At the LAK ΔSCF on r²SCAN geometries level, an In atom (with a share of the trapped electrons; neighbours O at 2.15, 2.18, 2.24, 2.27 and 2.30 Å; nearest metal In at 2.86 Å; 3.89 Å from the defect) at interstitial H (charge -1; as a hydroxyl; nearest metals Zn at 2.4 Å, In at 2.6 Å, In at 2.7 Å, In at 3.0 Å and In at 3.3 Å) in amorphous phase of In-Ga-Zn-O with 4:1:1 cation stoichiometry (remark: not checked against measurements; a learned potential made the glass; metals trap two of the electrons, and in HSE06 such forms are almost never as stable as charge +1; includes a lasting rearrangement of the glass; without the cell's charged background, about 0.2 eV higher per unit of positive charge) shows an In 3d core-level shift (CLS) from the mean In binding energy in the pristine film of -0.36 eV.